Relaxed structures from a DFT study of interstitial Li at the 90° Shockley partial in Si (Fd-3m)

They can include metastable forms and reference structures, such as a clean host or a free molecule. Learned potentials proposed many of the starting structures, and made any amorphous part.

The defect in the dipole's cell (LiSi576, charge +1), relaxed in r2SCAN:
577
Lattice="18.8602 -18.9094 0.0129 21.0645 18.9094 -0.0214 0 0 15.3992" pbc="T T T"
Si 19.643 -16.15 0.018
Si 21.831 -15.349 0.019
Si 15.076 -12.993 0.016
Si 21.739 -12.992 0.014
Si 17.297 -12.2 0.017
Si 23.924 -12.164 0.013
Si 10.551 -9.858 0.017
Si 17.263 -9.835 0.013
Si 23.898 -9.823 0.009
Si 19.488 -9.053 0.012
Si 19.516 -6.693 0.012
Si 26.125 -6.705 0.002
Si 8.259 -5.882 0.01
Si 15.07 -5.895 0.006
Si 21.744 -5.907 0.009
Si 28.34 -5.946 0.026
Si 28.392 -3.601 0.047
Si 15.167 -3.529 0.004
Si 21.844 -3.548 0.01
Si 3.68 -2.757 0.02
Si 17.44 -2.756 0.005
Si 24.079 -2.764 0.005
Si 17.735 -0.406 0.013
Si 1.083 0.396 0.029
Si 19.974 0.399 -0.004
Si 20.257 2.748 0.006
Si 26.992 2.701 0.006
Si 34.033 2.706 0.025
Si 7.34 2.79 0.001
Si 13.744 2.895 0.017
Si 22.506 3.547 0.006
Si 15.953 3.606 0.007
Si 36.239 3.553 0.006
Si 29.362 5.848 0.021
Si 16.015 5.941 0.01
Si 22.614 5.905 0.004
Si 31.615 6.649 0.002
Si 18.225 6.712 0.003
Si 24.858 6.681 0.008
Si 24.892 9.048 0.003
Si 11.644 9.06 -0.008
Si 18.247 9.058 0.005
Si 13.849 9.824 0.026
Si 27.127 9.832 0.016
Si 20.455 9.85 -0.001
Si 20.422 12.206 -0.004
Si 27.103 12.207 0.002
Si 16.02 12.942 -0.012
Si 22.63 12.995 -0.005
Si 22.537 15.354 -0.008
Si 18.105 16.134 -0.011
Si 3.349 -0.398 0.081
Si 7.63 0.427 0.072
Si 29.345 3.452 0.065
Si 13.827 12.157 0.059
Si 30.6 -2.853 0.156
Si 13.349 0.613 0.263
Si 31.139 -0.608 0.662
Si 11.135 0.617 1.254
Si 33.343 -0.604 1.662
Si 11.719 -3.422 1.806
Si 10.579 2.868 1.76
Si 16.331 -16.146 1.944
Si 18.53 -15.344 1.945
Si 18.426 -12.988 1.939
Si 25.025 -12.961 1.923
Si 13.901 -12.252 1.938
Si 20.632 -12.198 1.937
Si 13.894 -9.86 1.93
Si 20.598 -9.843 1.934
Si 27.187 -9.822 1.908
Si 16.134 -9.061 1.94
Si 29.405 -9.101 1.928
Si 9.432 -9.038 1.944
Si 22.806 -9.045 1.935
Si 29.402 -6.782 1.937
Si 16.165 -6.685 1.942
Si 22.832 -6.695 1.933
Si 9.436 -6.633 1.93
Si 18.412 -5.908 1.938
Si 25.048 -5.915 1.927
Si 11.687 -5.821 1.869
Si 25.136 -3.564 1.932
Si 4.834 -3.534 1.949
Si 18.514 -3.544 1.941
Si 33.749 -2.895 1.928
Si 20.765 -2.754 1.932
Si 14.057 -2.7 1.909
Si 21.039 -0.402 1.915
Si 27.616 -0.437 1.894
Si 23.31 0.388 1.871
Si 37.71 0.403 1.914
Si 23.608 2.737 1.921
Si 4.077 2.76 1.934
Si 16.966 2.756 1.937
Si 32.74 3.391 1.932
Si 19.192 3.548 1.934
Si 6.228 3.606 1.905
Si 12.712 3.73 1.921
Si 32.725 5.805 1.923
Si 19.296 5.903 1.929
Si 25.988 5.877 1.923
Si 12.735 6.037 1.931
Si 14.95 6.74 1.935
Si 21.519 6.7 1.929
Si 8.343 6.765 1.863
Si 28.268 9.034 1.939
Si 14.954 9.067 1.946
Si 21.554 9.059 1.927
Si 17.152 9.849 1.929
Si 23.779 9.847 1.926
Si 17.117 12.192 1.927
Si 23.755 12.212 1.923
Si 19.309 12.989 1.922
Si 25.978 13.01 1.927
Si 19.211 15.339 1.915
Si 21.397 16.143 1.915
Si 21.082 18.501 1.925
Si 31.593 -6.011 2.02
Si 27.353 -2.794 1.964
Si 7.057 -2.706 1.956
Si 14.529 -0.372 2.01
Si 4.48 0.413 2.001
Si 16.746 0.402 1.962
Si 30.393 2.641 2.041
Si 25.896 3.501 1.952
Si 28.251 6.634 1.965
Si 31.576 -3.686 2.091
Si 6.792 -0.339 2.107
Si 29.811 0.336 2.324
Si 11.234 -0.341 3.462
Si 34.253 0.338 3.679
Si 9.469 3.683 3.695
Si 26.089 -9.073 3.84
Si 12.778 -9.029 3.847
Si 12.792 -6.629 3.825
Si 10.659 -2.648 3.754
Si 24.291 -0.409 3.827
Si 36.567 -0.417 3.784
Si 1.103 0.404 3.845
Si 26.508 0.366 3.78
Si 33.991 2.704 3.83
Si 13.685 2.783 3.827
Si 22.518 3.542 3.849
Si 36.214 3.534 3.836
Si 22.626 5.906 3.848
Si 9.451 6.007 3.764
Si 24.873 6.686 3.847
Si 24.91 9.062 3.845
Si 20.413 12.195 3.848
Si 27.147 12.254 3.847
Si 22.62 12.985 3.846
Si 22.519 15.342 3.84
Si 18.108 16.146 3.838
Si 19.65 -16.147 3.869
Si 21.835 -15.343 3.87
Si 15.067 -13.01 3.858
Si 21.735 -12.993 3.862
Si 17.291 -12.213 3.861
Si 23.927 -12.196 3.858
Si 10.549 -9.868 3.863
Si 23.89 -9.853 3.856
Si 17.263 -9.848 3.859
Si 19.488 -9.061 3.858
Si 19.519 -6.701 3.857
Si 26.092 -6.746 3.851
Si 28.307 -6.045 3.855
Si 15.054 -5.869 3.864
Si 21.744 -5.907 3.856
Si 8.322 -5.802 3.864
Si 28.331 -3.738 3.868
Si 21.845 -3.553 3.853
Si 34.817 -3.61 3.88
Si 15.126 -3.492 3.87
Si 8.31 -3.387 3.854
Si 3.655 -2.767 3.864
Si 24.071 -2.763 3.85
Si 17.419 -2.743 3.867
Si 3.335 -0.406 3.87
Si 17.72 -0.393 3.922
Si 13.43 0.426 3.901
Si 19.992 0.397 3.874
Si 20.268 2.748 3.855
Si 26.991 2.692 3.888
Si 7.296 2.892 3.856
Si 15.901 3.555 3.857
Si 29.359 5.824 3.918
Si 15.992 5.907 3.859
Si 31.611 6.637 3.856
Si 18.207 6.69 3.853
Si 11.643 6.772 3.853
Si 18.236 9.04 3.85
Si 11.639 9.091 3.86
Si 13.856 9.817 3.878
Si 20.444 9.84 3.852
Si 27.15 9.862 3.856
Si 13.841 12.14 3.91
Si 16.019 12.957 3.862
Si 30.464 -2.872 4.026
Si 29.326 3.425 3.983
Si 7.704 0.602 4.123
Si 29.908 -0.622 4.533
Si 9.907 0.607 5.124
Si 27.694 -0.621 5.522
Si 10.446 2.851 5.628
Si 11.709 -3.433 5.739
Si 33.415 -0.432 5.714
Si 37.698 0.395 5.703
Si 8.357 6.746 5.714
Si 21.103 18.509 5.742
Si 16.303 -16.155 5.785
Si 18.51 -15.356 5.791
Si 18.415 -12.998 5.789
Si 25.024 -12.946 5.796
Si 13.944 -12.204 5.783
Si 20.623 -12.209 5.788
Si 20.587 -9.853 5.786
Si 13.916 -9.829 5.77
Si 27.194 -9.83 5.76
Si 22.795 -9.062 5.78
Si 29.399 -9.067 5.795
Si 9.43 -9.045 5.789
Si 16.152 -9.047 5.781
Si 16.18 -6.68 5.778
Si 22.815 -6.716 5.782
Si 29.397 -6.745 5.803
Si 9.434 -6.644 5.785
Si 31.601 -6.002 5.844
Si 18.425 -5.906 5.781
Si 25.025 -5.948 5.776
Si 11.681 -5.83 5.763
Si 4.818 -3.551 5.78
Si 25.087 -3.613 5.779
Si 18.53 -3.547 5.779
Si 27.296 -2.902 5.77
Si 20.78 -2.752 5.779
Si 33.704 -2.794 5.784
Si 7.027 -2.708 5.771
Si 14.017 -2.694 5.818
Si 21.061 -0.403 5.791
Si 4.318 0.407 5.821
Si 16.587 0.408 5.845
Si 23.299 0.402 5.773
Si 4.081 2.772 5.782
Si 16.953 2.75 5.785
Si 23.598 2.751 5.781
Si 19.187 3.541 5.777
Si 25.87 3.529 5.782
Si 32.863 3.511 5.785
Si 6.237 3.629 5.8
Si 12.659 3.583 5.754
Si 12.704 5.928 5.762
Si 19.293 5.9 5.777
Si 25.974 5.895 5.78
Si 32.788 5.883 5.774
Si 14.915 6.697 5.784
Si 21.521 6.69 5.774
Si 28.229 6.667 5.81
Si 14.937 9.036 5.799
Si 21.554 9.05 5.773
Si 28.259 9.052 5.787
Si 17.144 9.818 5.776
Si 23.779 9.835 5.772
Si 17.12 12.159 5.772
Si 23.75 12.2 5.768
Si 19.305 12.988 5.771
Si 25.971 12.994 5.77
Si 19.215 15.345 5.765
Si 21.403 16.146 5.766
Si 31.58 -3.68 5.898
Si 6.527 -0.374 5.883
Si 14.264 -0.333 5.947
Si 30.641 2.678 5.888
Si 31.231 0.371 6.175
Si 9.814 -0.373 7.309
Si 26.773 0.327 7.535
Si 10.408 -2.68 7.596
Si 24.45 -0.414 7.638
Si 34.52 0.371 7.6
Si 9.465 3.675 7.587
Si 9.442 5.997 7.641
Si 19.643 -16.15 7.717
Si 21.831 -15.348 7.718
Si 15.075 -12.994 7.713
Si 21.739 -12.992 7.713
Si 17.296 -12.2 7.716
Si 23.924 -12.163 7.712
Si 10.551 -9.861 7.715
Si 17.263 -9.836 7.712
Si 23.898 -9.822 7.708
Si 19.489 -9.052 7.711
Si 12.787 -9.05 7.697
Si 26.106 -9.042 7.685
Si 12.814 -6.664 7.674
Si 19.518 -6.692 7.711
Si 26.126 -6.702 7.7
Si 8.259 -5.882 7.709
Si 15.07 -5.895 7.705
Si 21.746 -5.904 7.708
Si 28.338 -5.936 7.723
Si 28.384 -3.59 7.731
Si 34.808 -3.633 7.684
Si 8.185 -3.509 7.698
Si 15.167 -3.529 7.704
Si 21.849 -3.545 7.708
Si 3.68 -2.757 7.719
Si 17.441 -2.756 7.704
Si 24.084 -2.756 7.7
Si 17.736 -0.406 7.713
Si 36.728 -0.411 7.662
Si 1.083 0.396 7.728
Si 19.974 0.398 7.694
Si 20.256 2.748 7.706
Si 27.032 2.687 7.658
Si 34.023 2.706 7.71
Si 7.341 2.79 7.701
Si 13.744 2.895 7.716
Si 29.337 3.434 7.742
Si 22.505 3.546 7.702
Si 15.953 3.606 7.707
Si 36.231 3.551 7.703
Si 29.366 5.832 7.72
Si 16.015 5.942 7.709
Si 22.615 5.904 7.704
Si 31.613 6.647 7.697
Si 11.647 6.738 7.682
Si 18.225 6.712 7.703
Si 24.859 6.682 7.704
Si 24.892 9.048 7.703
Si 11.644 9.06 7.689
Si 18.247 9.058 7.705
Si 13.849 9.825 7.725
Si 27.127 9.831 7.712
Si 20.455 9.85 7.698
Si 20.422 12.206 7.696
Si 27.103 12.207 7.7
Si 16.02 12.941 7.688
Si 22.63 12.995 7.694
Si 22.537 15.354 7.692
Si 18.105 16.134 7.689
Si 3.349 -0.398 7.78
Si 7.63 0.427 7.771
Si 13.827 12.158 7.757
Si 30.596 -2.856 7.856
Si 13.348 0.613 7.962
Si 31.138 -0.613 8.36
Si 11.135 0.617 8.954
Si 33.342 -0.605 9.358
Si 11.719 -3.422 9.505
Si 10.579 2.867 9.459
Si 16.331 -16.146 9.638
Si 18.53 -15.344 9.642
Si 18.426 -12.988 9.637
Si 25.025 -12.961 9.622
Si 13.902 -12.252 9.636
Si 20.633 -12.198 9.636
Si 13.895 -9.859 9.629
Si 20.598 -9.842 9.632
Si 27.187 -9.823 9.606
Si 16.135 -9.061 9.638
Si 29.405 -9.102 9.625
Si 9.433 -9.037 9.641
Si 22.806 -9.045 9.634
Si 29.402 -6.783 9.629
Si 16.166 -6.685 9.64
Si 22.832 -6.695 9.632
Si 9.436 -6.633 9.629
Si 18.413 -5.907 9.637
Si 25.048 -5.915 9.625
Si 11.688 -5.821 9.568
Si 25.136 -3.563 9.626
Si 4.834 -3.534 9.648
Si 18.515 -3.544 9.64
Si 33.749 -2.895 9.628
Si 20.766 -2.753 9.629
Si 14.057 -2.7 9.608
Si 21.041 -0.402 9.612
Si 27.613 -0.434 9.58
Si 23.312 0.387 9.558
Si 37.712 0.403 9.613
Si 23.609 2.737 9.617
Si 4.077 2.76 9.633
Si 16.966 2.757 9.637
Si 32.743 3.39 9.625
Si 19.192 3.548 9.633
Si 25.897 3.502 9.581
Si 6.228 3.606 9.604
Si 12.712 3.73 9.621
Si 32.726 5.805 9.617
Si 19.296 5.903 9.629
Si 25.988 5.878 9.619
Si 12.735 6.037 9.63
Si 14.95 6.739 9.634
Si 21.519 6.7 9.627
Si 8.343 6.765 9.562
Si 28.268 9.036 9.636
Si 14.954 9.067 9.645
Si 21.554 9.059 9.626
Si 17.152 9.849 9.629
Si 23.779 9.847 9.625
Si 17.117 12.192 9.627
Si 23.755 12.212 9.623
Si 19.309 12.989 9.622
Si 25.979 13.009 9.626
Si 19.212 15.339 9.613
Si 21.397 16.142 9.615
Si 21.083 18.501 9.625
Si 31.592 -6.014 9.721
Si 27.352 -2.792 9.657
Si 7.057 -2.706 9.656
Si 14.528 -0.372 9.709
Si 4.48 0.413 9.7
Si 16.746 0.403 9.66
Si 30.397 2.637 9.72
Si 28.251 6.637 9.653
Si 31.576 -3.688 9.786
Si 6.793 -0.339 9.806
Si 29.807 0.334 10.022
Si 11.234 -0.341 11.162
Si 34.257 0.335 11.373
Si 9.469 3.682 11.395
Si 26.089 -9.076 11.539
Si 12.78 -9.026 11.546
Si 26.09 -6.749 11.549
Si 12.793 -6.627 11.524
Si 24.071 -2.764 11.545
Si 10.659 -2.647 11.453
Si 24.279 -0.407 11.523
Si 36.57 -0.418 11.483
Si 1.104 0.404 11.545
Si 26.5 0.365 11.465
Si 26.961 2.722 11.543
Si 34.003 2.702 11.515
Si 13.685 2.783 11.527
Si 22.52 3.543 11.544
Si 36.223 3.536 11.533
Si 22.626 5.907 11.547
Si 9.451 6.006 11.464
Si 24.872 6.685 11.543
Si 24.91 9.062 11.546
Si 20.413 12.195 11.547
Si 27.146 12.255 11.546
Si 22.62 12.985 11.546
Si 22.519 15.341 11.54
Si 18.11 16.145 11.537
Si 19.65 -16.147 11.568
Si 21.835 -15.343 11.569
Si 15.069 -13.008 11.556
Si 21.735 -12.993 11.562
Si 17.293 -12.212 11.56
Si 23.927 -12.197 11.557
Si 10.551 -9.862 11.562
Si 23.889 -9.855 11.555
Si 17.264 -9.847 11.558
Si 19.489 -9.061 11.557
Si 19.519 -6.701 11.556
Si 28.308 -6.057 11.551
Si 15.055 -5.868 11.563
Si 21.743 -5.908 11.555
Si 8.322 -5.801 11.563
Si 28.331 -3.751 11.554
Si 21.843 -3.552 11.551
Si 34.818 -3.611 11.578
Si 15.126 -3.491 11.569
Si 8.31 -3.387 11.554
Si 3.655 -2.767 11.564
Si 17.42 -2.742 11.566
Si 3.336 -0.406 11.57
Si 17.72 -0.393 11.621
Si 13.43 0.426 11.601
Si 19.991 0.397 11.57
Si 20.269 2.748 11.555
Si 7.295 2.892 11.556
Si 15.901 3.555 11.557
Si 15.992 5.907 11.559
Si 29.36 5.851 11.614
Si 31.618 6.644 11.55
Si 18.207 6.69 11.552
Si 11.643 6.771 11.552
Si 18.237 9.04 11.55
Si 11.639 9.091 11.558
Si 13.856 9.815 11.578
Si 20.444 9.839 11.551
Si 27.149 9.863 11.553
Si 13.842 12.137 11.609
Si 16.019 12.956 11.562
Si 30.463 -2.887 11.729
Si 29.349 3.459 11.651
Si 7.704 0.602 11.823
Si 29.902 -0.633 12.234
Si 9.907 0.607 12.823
Si 27.643 -0.708 13.203
Si 10.445 2.851 13.327
Si 11.709 -3.432 13.438
Si 33.42 -0.431 13.408
Si 37.699 0.395 13.403
Si 8.357 6.745 13.414
Si 21.105 18.509 13.442
Si 16.305 -16.156 13.486
Si 18.512 -15.357 13.491
Si 18.415 -12.998 13.489
Si 25.023 -12.946 13.496
Si 13.952 -12.197 13.483
Si 20.623 -12.21 13.488
Si 20.585 -9.855 13.486
Si 13.919 -9.823 13.47
Si 27.194 -9.832 13.46
Si 22.793 -9.067 13.479
Si 29.4 -9.07 13.494
Si 9.431 -9.043 13.489
Si 16.154 -9.045 13.481
Si 16.18 -6.678 13.478
Si 22.809 -6.722 13.482
Si 29.398 -6.748 13.503
Si 9.434 -6.642 13.485
Si 25.02 -5.961 13.476
Si 31.602 -6.006 13.543
Si 18.425 -5.906 13.48
Si 11.682 -5.829 13.463
Si 4.819 -3.551 13.48
Si 25.065 -3.628 13.478
Si 18.529 -3.547 13.479
Si 27.287 -2.976 13.477
Si 20.778 -2.753 13.479
Si 33.705 -2.795 13.482
Si 7.027 -2.708 13.47
Si 14.017 -2.694 13.518
Si 21.054 -0.404 13.489
Si 4.319 0.407 13.521
Si 16.587 0.408 13.545
Si 23.29 0.403 13.469
Li 28.398 1.663 13.48
Si 4.08 2.771 13.482
Si 16.953 2.75 13.484
Si 23.592 2.75 13.48
Si 19.187 3.541 13.476
Si 25.867 3.533 13.482
Si 32.923 3.533 13.484
Si 6.237 3.628 13.5
Si 12.658 3.583 13.454
Si 12.703 5.928 13.462
Si 19.293 5.9 13.476
Si 25.973 5.901 13.481
Si 32.794 5.901 13.474
Si 14.915 6.696 13.484
Si 21.521 6.69 13.473
Si 28.226 6.675 13.51
Si 14.937 9.035 13.499
Si 21.554 9.051 13.473
Si 28.258 9.06 13.487
Si 17.144 9.817 13.476
Si 23.779 9.835 13.472
Si 17.121 12.159 13.472
Si 23.751 12.2 13.468
Si 19.305 12.988 13.471
Si 25.971 12.995 13.47
Si 19.216 15.344 13.465
Si 21.404 16.146 13.466
Si 31.582 -3.683 13.601
Si 6.527 -0.374 13.583
Si 14.265 -0.333 13.646
Si 30.706 2.728 13.596
Si 31.234 0.377 13.874
Si 9.814 -0.373 15.009
Si 10.408 -2.68 15.296
Si 24.424 -0.42 15.338
Si 26.747 0.304 15.256
Si 34.519 0.37 15.3
Si 9.465 3.675 15.287
Si 9.442 5.997 15.341
Si 12.788 -9.049 15.397
Si 26.106 -9.044 15.386
Si 12.814 -6.664 15.374
Si 34.809 -3.632 15.384
Si 8.185 -3.509 15.398
Si 36.728 -0.412 15.36
Si 11.646 6.738 15.382
